Simulation summary

Calculations on ScZrP2 (R-3m, no. 166) with DFT-PBEsol yield a density of states within about 0.2 eV of the Fermi level of 0.377 states/eV per atom, a mean Fermi velocity of 6.337 10⁵ m/s, a shear modulus (Hill average) of 76.52 GPa, a Young's modulus (Hill average) of 190.6 GPa, an elastic constant C11 of 223.2 GPa and an elastic constant C12 of 61.65 GPa.
With DFT-r2SCAN, we obtain for tetragonal scheelite bismuth vanadate (I4_1/a, no. 88) ((110)-plane biaxial strain: +3%, cell clamped out of plane) a mean electronic relative permittivity of 5.958 and a long-wavelength refractive index (mean over directions) of 2.441. Experimentally, unstrained BiVO4 (phase not stated) has a refractive index of 2.45 (single crystal, at 670 nm, mean refractive index).
With DFT-PBEsol, we obtain for SrAl2SnO6 (R-3) a volume of 13.3 Å³ per atom.
With DFT-PBEsol, we obtain for WPtCu (P4/nmm, no. 129) a bulk modulus of 249 GPa.